Simulation summary

crystal & space group & functional & result \\
\hline
magnesium carbonate (MgCO3) & P321, no. 150 & r²SCAN & root-mean-square displacement of Mg along one axis at 0 K 0.052 angstrom; root-mean-square displacement of C along one axis at 0 K 0.049 angstrom; root-mean-square displacement of O along one axis at 0 K 0.056 angstrom \\
zinc orthosilicate-III & - & r²SCAN & root-mean-square displacement of Zn along one axis at 0 K 0.043 angstrom; root-mean-square displacement of Si along one axis at 0 K 0.042 angstrom; root-mean-square displacement of O along one axis at 0 K 0.056 angstrom \\
Sr7Zr(BO3)6 & R-3 & r²SCAN & root-mean-square displacement of Sr along one axis at 0 K 0.043 angstrom; root-mean-square displacement of Zr along one axis at 0 K 0.034 angstrom; root-mean-square displacement of B along one axis at 0 K 0.054 angstrom; root-mean-square displacement of O along one axis at 0 K 0.063 angstrom \\
Ba5Y8Zn4O21 & I4/m, no. 87 & r²SCAN & root-mean-square displacement of Ba along one axis at 0 K 0.037 angstrom; root-mean-square displacement of Y along one axis at 0 K 0.034 angstrom; root-mean-square displacement of Zn along one axis at 0 K 0.040 angstrom; root-mean-square displacement of O along one axis at 0 K 0.059 angstrom \\
Y3TaO7 & C222_1, no. 20 & r²SCAN & root-mean-square displacement of Y along one axis at 0 K 0.036 angstrom; root-mean-square displacement of Ta along one axis at 0 K 0.027 angstrom; root-mean-square displacement of O along one axis at 0 K 0.057 angstrom \\
A15 Nb3Ir & - & r²SCAN & root-mean-square displacement of Nb along one axis at 0 K 0.033 angstrom; root-mean-square displacement of Ir along one axis at 0 K 0.029 angstrom \\
Cr2(SO4)3 & R-3 & r2SCAN+U & root-mean-square displacement of Cr along one axis at 0 K 0.038 angstrom; root-mean-square displacement of S along one axis at 0 K 0.039 angstrom; root-mean-square displacement of O along one axis at 0 K 0.060 angstrom \\
Cu3Cr8SnS16 & R3m, no. 160 & r²SCAN & root-mean-square displacement of Cu along one axis at 0 K 0.047 angstrom; root-mean-square displacement of Cr along one axis at 0 K 0.042 angstrom; root-mean-square displacement of Sn along one axis at 0 K 0.036 angstrom; root-mean-square displacement of S along one axis at 0 K 0.048 angstrom \\
BaSrMnS3 & Pnma & r2SCAN+rVV10 & root-mean-square displacement of Ba along one axis at 0 K 0.038 angstrom; root-mean-square displacement of Sr along one axis at 0 K 0.046 angstrom; root-mean-square displacement of Mn along one axis at 0 K 0.048 angstrom; root-mean-square displacement of S along one axis at 0 K 0.054 angstrom \\
matlockite-type barium hydride bromide & - & r2SCAN+rVV10 & root-mean-square displacement of Ba along one axis at 0 K 0.040 angstrom; root-mean-square displacement of H along one axis at 0 K 0.148 angstrom; root-mean-square displacement of Br along one axis at 0 K 0.050 angstrom \\
CaSnB2S6 & R-3, no. 148 & r²SCAN & root-mean-square displacement of Ca along one axis at 0 K 0.056 angstrom; root-mean-square displacement of Sn along one axis at 0 K 0.039 angstrom; root-mean-square displacement of B along one axis at 0 K 0.061 angstrom; root-mean-square displacement of S along one axis at 0 K 0.058 angstrom \\
potassium thioarsenite (K3AsS3) & P2_13, no. 198 & r2SCAN+rVV10 & root-mean-square displacement of K along one axis at 0 K 0.067 angstrom; root-mean-square displacement of As along one axis at 0 K 0.051 angstrom; root-mean-square displacement of S along one axis at 0 K 0.063 angstrom \\
VPt & P4/mmm, no. 123 & r²SCAN & root-mean-square displacement of V along one axis at 0 K 0.040 angstrom; root-mean-square displacement of Pt along one axis at 0 K 0.028 angstrom \\
RbCrV2O7 & P2/c & r2SCAN+U & root-mean-square displacement of Rb along one axis at 0 K 0.051 angstrom; root-mean-square displacement of Cr along one axis at 0 K 0.037 angstrom; root-mean-square displacement of V along one axis at 0 K 0.038 angstrom; root-mean-square displacement of O along one axis at 0 K 0.057 angstrom \\
Mg2MnSnO6 & R3, no. 146 & r2SCAN+U & root-mean-square displacement of Mg along one axis at 0 K 0.048 angstrom; root-mean-square displacement of Mn along one axis at 0 K 0.033 angstrom; root-mean-square displacement of Sn along one axis at 0 K 0.029 angstrom; root-mean-square displacement of O along one axis at 0 K 0.051 angstrom \\
GeSiSe3 & C2/m, no. 12 & r2SCAN+rVV10 & root-mean-square displacement of Ge along one axis at 0 K 0.051 angstrom; root-mean-square displacement of Si along one axis at 0 K 0.050 angstrom; root-mean-square displacement of Se along one axis at 0 K 0.047 angstrom \\
BiAlCl6 & P2_1/c, no. 14 & r2SCAN+rVV10 & root-mean-square displacement of Bi along one axis at 0 K 0.041 angstrom; root-mean-square displacement of Al along one axis at 0 K 0.059 angstrom; root-mean-square displacement of Cl along one axis at 0 K 0.068 angstrom \\
Sc2S3-type lutetium sesquiselenide & - & r2SCAN+rVV10 & root-mean-square displacement of Lu along one axis at 0 K 0.034 angstrom; root-mean-square displacement of Se along one axis at 0 K 0.041 angstrom \\
Mn5Ga6 & C2/m, no. 12 & r²SCAN & root-mean-square displacement of Mn along one axis at 0 K 0.044 angstrom; root-mean-square displacement of Ga along one axis at 0 K 0.043 angstrom \\
Cs2SnSe3 & C2/m, no. 12 & r2SCAN+rVV10 & root-mean-square displacement of Cs along one axis at 0 K 0.054 angstrom; root-mean-square displacement of Sn along one axis at 0 K 0.043 angstrom; root-mean-square displacement of Se along one axis at 0 K 0.056 angstrom \\
BaHfN2 & P4/nmm, no. 129 & r²SCAN & root-mean-square displacement of Ba along one axis at 0 K 0.039 angstrom; root-mean-square displacement of Hf along one axis at 0 K 0.027 angstrom; root-mean-square displacement of N along one axis at 0 K 0.060 angstrom \\
cotunnite hafnium dioxide & - & r²SCAN & root-mean-square displacement of Hf along one axis at 0 K 0.027 angstrom; root-mean-square displacement of O along one axis at 0 K 0.051 angstrom \\
corundum-type thulium sesquisulfide & - & r²SCAN & root-mean-square displacement of Tm along one axis at 0 K 0.034 angstrom; root-mean-square displacement of S along one axis at 0 K 0.052 angstrom \\
ZnAl2GeN4 & I-42m, no. 121 & r²SCAN & root-mean-square displacement of Zn along one axis at 0 K 0.039 angstrom; root-mean-square displacement of Al along one axis at 0 K 0.042 angstrom; root-mean-square displacement of Ge along one axis at 0 K 0.032 angstrom; root-mean-square displacement of N along one axis at 0 K 0.048 angstrom \\